Computed values

* GeBi2Te4 (space group R-3m), Hf substituting for Bi, 1 in 8: r²SCAN+SOC (remark: doubtful: it includes the strain energy of another functional's geometry) substitution energy -1.80 eV
* Sc2Hf3N4 (space group P-3m1), Bi substituting for Hf (3-fold site), 1 in 12: DFT-HSE06 substitution energy 2.96 eV
* Ni5InTe (space group P4/mmm), Se substituting for Te, 1 in 4: DFT (LDA) (remark: doubtful: it includes the strain energy of another functional's geometry) substitution energy -0.27 eV
* tetragonal Ga3Cu4PtY2 (space group No. 115), Zr_Y defect, site fraction 1/8: vdW-DF2 (remark: doubtful: it includes the strain energy of another functional's geometry) substitution energy 1.19 eV
* triclinic trinickel boride (space group No. 1), Fe_Ni defect (next to 3 B and 10 Ni), site fraction 1/24: MACE-MPA-0 (machine-learned potential) substitution energy 0.11 eV
* trigonal Sc3AsS2 (space group No. 164), P_As defect, site fraction 1/4: DFT-r2SCAN substitution energy -0.35 eV
* wurtzite-stannite CdCu2SiS4, Cr_Cd defect, site fraction 1/4: BEEF-vdW (remark: doubtful: it includes the strain energy of another functional's geometry) substitution energy 0.70 eV
* monoclinic Al2Cu2S3Te (space group No. 5), As_Te defect, site fraction 1/4: DFT-r2SCAN substitution energy 0.76 eV
* orthorhombic AlGa3N2P2 (space group No. 38), B_Al defect, site fraction 1/4: MACE-MPA-0+D3(BJ) (machine-learned potential) substitution energy 2.25 eV
* rhombohedral MoTi4C4N (space group No. 166), W_Mo defect, site fraction 1/4: DFT-r2SCAN substitution energy -0.01 eV
* Sc6O5 (space group C2/m), N substituting for O (site 3 of 3), 1 in 15: DFT-PBEsol substitution energy 1.58 eV
* hexagonal Au3Mg5 (space group No. 193), Li_Mg defect (8-fold site), site fraction 1/20: rev-vdW-DF2 (remark: doubtful: it includes the strain energy of another functional's geometry) substitution energy -0.02 eV